- acid-promoted Si-C bond cleavage of Si(OH)3-CH2F by H3O⁺ in aqueous solution, a cluster model for as-deposited and plasma-treated low-k dielectrics, extra explicit waters: 3, etchant: 1 M, mechanism: associative, path: alternative to the lowest found: DLPNO-CCSD(T)/CBS//B3LYP-D4 plus ωB97M-V/SMD solvation (remark: this method missed its lab check; probably too high, as the hydronium must stay beside the bond) Gibbs free energy barrier at 25 °C (largest rise from the reactants or any preceding minimum) 204.4 kJ mol⁻¹
- β-Si3N4(0001) surface with 6.0 Si-H and 6.0 NH groups per nm², etch step (*N)2(*NH)SiH + HCl(g) → (*N)2(*NH)SiCl + H2(g) (HCl replacing H), 1.50 nm² slab model: transition-state theory on HSE06-D3(BJ)//r2SCAN+rVV10 with a ωB97M-V cluster correction (remark: r2SCAN+rVV10 missed its lab check on barriers) log10 of the reaction rate per free site in s⁻¹ from the gas phase at 1 Torr and 25 °C -19.6, log10 of the reaction rate per free site in s⁻¹ from the gas phase at 1 Torr and 250 °C -10.0, log10 of the reaction rate per free site in s⁻¹ from the gas phase at 1 Torr and 600 °C -4.8, log10 of the forward rate constant (s⁻¹) at 25 °C, starting from the adsorbed reactant -14.1, log10 of the forward rate constant (s⁻¹) at 250 °C, starting from the adsorbed reactant -2.8, log10 of the forward rate constant (s⁻¹) at 600 °C, starting from the adsorbed reactant 3.3
- amorphous gallium-zinc oxide (1:2 Ga:Zn), O atom (bonded to 4 Zn; 2.81 Å from the defect) at an O vacancy with one H 3.9 Å away (charge -1; as H on metal; the missing O was bonded to 1 Ga and 3 Zn; the metals nearest to the vacant site are Zn at 1.5 Å, Zn at 1.6 Å, Zn at 1.8 Å, Zn at 2.0 Å and Zn at 3.3 Å): DFT (r2SCAN) (remark: such values missed their lab check; a learned potential made the glass; metals trap two of the electrons, and in HSE06 such forms are almost never as stable as charge +1) ¹⁷O quadrupolar coupling constant C_Q 2.49 MHz, EFG tensor asymmetry 0.56
- diamond cubic Si in Fd-3m, Se on Si's site next to interstitial F, charge 0, spin 1/2, about Cs symmetry, nucleus: Si with 3 Si at 2.34 to 2.35 Å and 1 Se at 2.42 Å, with the most spin, mean of 2 alike: DD-PBE0 on HSE06 geometries (remark: probably depends on the cell's size; sensitive to the k-mesh) atomic spin population (Voronoi partitioning) 0.060 electrons
- transition structure for gas-phase ligand exchange, IrCl3 + SiH3N(CH3)2 → Ir(N(CH3)2)Cl2 + SiH3Cl, triplet pathway: ωB97X-D3(BJ) r_Ir–Cl (breaking bond) 2.43 Å, Ir–Cl Mayer BO (bond being broken) 0.41, r_Si–N (breaking bond) 2.41 Å, Si–N Mayer BO (bond being broken) 0.28, length of the forming Ir–N bond 1.95 Å, Mayer bond order of the developing iridium–nitrogen bond 0.83
- borophosphosilicate glass (BPSG) with 3 B and 2 P atoms per 14 Si atoms (Si28B6P4O75 cell), reaction Si-O + CH3OH → Si-OCH3 + H-O of one molecule with one Si-O bond, for one representative 1.62 Å Si–O bond, attacked Si coordinated by 4 O, leaving O by 2 Si, Si–O–Si angle 143°: r2SCAN+rVV10 (remark: this method missed its lab check on reaction energies; the glass is a bond-switching model) reaction energy relative to the gas-phase molecule and the pristine glass (negative = exothermic) 0.38 eV
- short-circuited CoSi2/o-Hf0.5Zr0.5O2/CoSi2 heterostructure (polar Pca2_1 phase, Si-terminated electrodes, all layers (001)-oriented), 8 cation planes thick, ordered alloy, fluorite-type CoSi2 strained to fit the film, abrupt single-domain model, polarization counted from cubic fluorite, with 1/2 F added for each outermost cation at its top interface, polarized away from the top interface: PBEsol on r2SCAN+rVV10 geometries (remark: not checked against measurements; the electrode is strained by up to 5.1%; an electrode reconstructed) through-thickness electric field in the film (positive along P, negative against it) 0.3 MV/cm
- a-Si2N2O with 1.7 NH2/nm², 3.4 OH/nm² and 3.4 NH/nm², surface O atom (bonded to Si, and to W of the adsorbate; 1.1 Å below the adsorbate-free surface's top heavy atom) beside intact adsorbed WF6, areal coverage of 0.85 per square nanometer: HSE06 ΔSCF on r2SCAN+rVV10 geometries (remark: its lab check passed, but had no case like this; one small patch, and a learned potential made the glass; the surface is metastable, as it has a lower form; a bond of the surface opens) O 1s BE (vs. E_vac of the adsorbate-free surface, one-point calibration to experiment) 536.65 eV, XPS chemical shift of O 1s from the substrate component 0.33 eV
- amorphous gallium-zinc oxide (5:1 Ga:Zn), Ga atom (bonded to 5 O; 2.05 Å from the defect) at an O vacancy (charge 0; the missing O was bonded to 3 Ga and 1 Zn; nearest metals Ga at 1.6 Å, Ga at 1.8 Å, Ga at 2.1 Å, Zn at 2.7 Å and Ga at 3.5 Å): DFT (r2SCAN) (remark: such values missed their lab check; a learned potential made the glass) ⁷¹Ga QCC (C_Q) -13.6 MHz, EFG tensor asymmetry 0.82
- (101)-oriented α-cristobalite SiO2 with surface concentrations of 2.4 × 10¹⁴ OSi(CH3)3/cm² and 2.4 × 10¹⁴ OH/cm², O atom (in O2S; bonded to S, and to Si of the surface) of reacted SO2 (turned into CH3O2S (with CH3 from the slab, on Si)), areal coverage of 0.61 per square nanometer: PBEsol ΔSCF on r2SCAN+rVV10 geometries (remark: not checked against measurements; one of several forms of this termination; other products may be lower) O 1s XPS chemical shift referenced to the O atom bonded to S in the free SO2 molecule -2.92 eV
- otherwise H-terminated 3C-SiC(001)-(2×1) surface, reaction H(g) + SiH3* → SiH2* + H2(g) (abstraction by a radical) at a surface Si atom, H adsorbed on a neighbouring Si atom, 1.52 nm² slab cell: rev-vdW-DF2//r2SCAN+rVV10 (remark: not checked against measurements) reaction energy from separated reactants to separated products -0.94 eV, reaction energy ΔE, separated reactants → adsorbed products (before desorption) -0.98 eV, desorption energy E_des (gaseous product) 0.04 eV
- diffusion of the interstitial B along the (103)[010] symmetric tilt grain boundary in C11b MoSi2: DFT (r2SCAN) (remark: not checked against measurements) migration energy along [010] 2.77 eV, migration energy along [-301] 2.83 eV, lowest-direction migration energy relative to bulk 0.61 eV, migration barrier in the easiest direction minus the bulk's, plus the segregation energy 0.10 eV
- rhodium monosilicide in Pnma, gold in an interstitial position (Au_i): optB86b-vdW on r2SCAN geometries (remark: not checked against measurements; it pushes an atom of Rh off its site) Au defect formation energy (reference: elemental bulk Au) 3.61 eV
- hydroxyl-terminated α-Al2O3(0001) (bridging OH, 15.3 nm⁻²), ordered monolayer of the silanetriol C11H24O3Si (O-H* + R-Si(OH)3 → O-Si(OH)2R* + H2O, R = undec-10-enyl): rev-vdW-DF2 (remark: not checked against measurements; the silanes aren't cross-linked; a small difference, which magnifies errors) reaction energy per additional molecule as coverage goes from 3.41 to 5.11 nm⁻² (negative if favourable) 0.0 eV
- CaNiIn4 in Cmcm, single-crystalline, (101) top surface, in-plane current with I ⟂ [10-1], specularity parameter p = 0 at all surfaces: r2SCAN + a Boltzmann size-effect model (remark: not checked against measurements; its bulk resistivity comes from a calculation that missed its lab check) 295 K resistivity of a square nanowire, 5 nm × 5 nm cross-section 56.2 uOhm cm, 295 K resistivity of a square nanowire, 10 nm × 10 nm cross-section 39.5 uOhm cm, 295 K resistivity of a square nanowire, 20 nm × 20 nm cross-section 30.5 uOhm cm
- lone hafnium adatom on suspended monolayer 1H-MoTe2 with one oxygen dopant replacing an Te atom of the upper face, at its adsorption site for approach from above: r2SCAN+rVV10 (remark: this method missed its lab check; the atom pulls one of the sheet's from its place) h above the central plane of the sheet 1.27 Å